Q: What does vdW-DF give for CsCl-type AgLi (space group Pm3̄m)?
A: The formation energy is -0.27 eV per atom.

Q: What does PET-MAD-S 1.6+D3(BJ) (machine-learned potential) give for AlGaIn₂N₆Sc₂ (space group Pmm2) (1 + 1 superlattice)?
A: The formation energy is -0.99 eV per atom.

Q: What does PBEsol give for H₄HfTi (space group P4/mmm) (1 + 1 superlattice)?
A: The formation energy is -0.59 eV per atom.

Task: estimate the LDA result for Pb4S2SeTe (space group Pm) (remark: doubtful: it includes the strain energy of another functional's geometry).
Answer: formation energy -0.47 eV per atom

Q: What does MACE-MPA-0 (machine-learned potential) give for Cd2MgZnS2Se2 (space group P3m1) (2 + 2 superlattice)?
A: The formation energy is -0.83 eV per atom.

Q: What does LDA give for LiNaNbO₆Ta (space group R3) (1 + 1 superlattice)?
A: The formation energy is -2.96 eV per atom.

Task: estimate the optB88-vdW result for a 2D sheet of GaInO₂.
Answer: formation energy -1.26 eV per atom

Q: What does r2SCAN give for Cd2Zn2S3Te (space group Pmm2) (remark: doubtful: it includes the strain energy of another functional's geometry)?
A: The formation energy is -0.75 eV per atom.

Q: What does MACE-MPA-0+D3(BJ) (machine-learned potential) give for GaIn₃SSeTe₂ (space group P3m1) (2 + 2 superlattice)?
A: The formation energy is -0.38 eV per atom.

Task: estimate the TPSS result for CrN₂Zr (space group P4/mmm) (remark: doubtful: it includes the strain energy of another functional's geometry).
Answer: formation energy -1.12 eV per atom

Q: What does PBE give for CoFeMn₂Ni₂Pt₂ (space group P4mm) (2 + 2 superlattice) (remark: doubtful: it includes the strain energy of another functional's geometry)?
A: The formation energy is -0.10 eV per atom.

Q: What does SevenNet-l3i5 (machine-learned potential) give for AlGaIn₂O₆ (space group R3) (1 + 1 superlattice)?
A: The formation energy is -1.95 eV per atom.

Task: estimate the r2SCAN result for CoCu₂Sn (space group Cmcm) (remark: doubtful: it includes the strain energy of another functional's geometry).
Answer: formation energy 0.13 eV per atom

Task: estimate the r2SCAN result for PdCo4 (space group C2/m) (remark: doubtful: it includes the strain energy of another functional's geometry).
Answer: formation energy 0.05 eV per atom

Q: What does MACE-MPA-0 (machine-learned potential) give for NbO₈TaY₂ (space group P1̄) (2 + 2 superlattice)?
A: The formation energy is -3.35 eV per atom.

Q: What does PBEsol give for AlN₃ScY (space group P2/m) (1 + 1 superlattice)?
A: The formation energy is -1.58 eV per atom.

Task: estimate the r2SCAN result for GePdPtSi (space group Pm) (remark: doubtful: it includes the strain energy of another functional's geometry).
Answer: formation energy -0.52 eV per atom

Task: estimate the PBE result for AlGaInSb₃ (space group Pmn2₁) (2 + 2 superlattice).
Answer: formation energy -0.13 eV per atom

Q: What does r2SCAN give for LuAuSn (space group P63mc)?
A: The formation energy is -0.82 eV per atom.

Task: estimate the LDA result for AgLiO₂Pd (space group Imm2) (remark: doubtful: it includes the strain energy of another functional's geometry).
Answer: formation energy -0.95 eV per atom

Task: estimate the PET-OMAD-S (machine-learned potential) result for S₃SnTeZr (space group P1) (1 + 1 superlattice).
Answer: formation energy -0.60 eV per atom

Task: estimate the BLYP result for ZnAlPS (space group R3m).
Answer: formation energy -0.91 eV per atom

Task: estimate the RPBE result for Ge₂O₈SiSn (space group P1) (2 + 2 superlattice).
Answer: formation energy -1.54 eV per atom

Task: estimate the PET-OMat-S (machine-learned potential) result for As₃Ga₂In₄Sb₃ (space group Pmn2₁) (2 + 2 superlattice).
Answer: formation energy -0.17 eV per atom